{"compound": "missing scandium atom on the L12 Al3Sc(111) surface terminated by a mixed aluminum–scandium layer", "system": "unreconstructed surface", "method": "PBEsol", "remark": "not checked against measurements", "effective energy of formation at 300 °C with respect to the bulk stoichiometric crystal [eV]": 1.40}
{"compound": "Si vacancy on Ni/Si-terminated fluorite NiSi2(331)", "system": "without reconstruction, thermodynamically most stable termination", "method": "r2SCAN", "remark": "not checked against measurements; which defect holds an off-stoichiometry is unsure; this ideal face wouldn't be stable in equilibrium", "effective energy of formation at 300 °C with respect to the bulk stoichiometric crystal [eV]": 1.25}
{"compound": "Al vacancy on Al/Ta-terminated D022 Al3Ta(112)", "system": "unreconstructed surface", "method": "PBEsol", "remark": "not checked against measurements; its lowest form is Ta vacancy plus Ta on Al's site", "effective energy of formation at 300 °C with respect to the bulk stoichiometric crystal [eV]": 1.17}
{"compound": "AlPt", "space_group": "P213", "system": "platinum self-interstitial", "method": "PBEsol", "remark": "not checked against measurements", "effective formation energy at 300 °C and exact stoichiometry [eV]": 4.14}
{"compound": "Ca adatom on the Ca-terminated C15 Al2Ca(100) surface", "system": "without reconstruction, thermodynamically most stable termination", "method": "RPBE", "remark": "not checked against measurements; this ideal face wouldn't be stable in equilibrium", "effective energy of formation at 300 °C with respect to the bulk stoichiometric crystal [eV]": 0.58}
{"compound": "Ta adatom on Ta2Si(211) (CuAl2-type, Si-terminated)", "system": "surface reconstructed within the as-cleaved cell, lowest-energy structure found", "method": "RPBE", "remark": "not checked against measurements; this form of the face wouldn't be stable in equilibrium", "effective energy of formation at 300 °C with respect to the bulk stoichiometric crystal [eV]": 0.75}
{"compound": "Al3Cu2", "space_group": "P-3m1", "system": "aluminum vacancy defect", "method": "r2SCAN", "remark": "this method missed its lab check on diffusion in compounds; its lowest form is Cu vacancy plus Cu on Al's site", "effective formation energy at 300 °C and exact stoichiometry [eV]": 0.39}
{"compound": "Al vacancy on the Al/Ni-terminated (110) surface of CsCl-type NiAl", "system": "unreconstructed surface", "method": "PBEsol", "remark": "not checked against measurements", "effective energy of formation at 300 °C with respect to the bulk stoichiometric crystal [eV]": 1.71}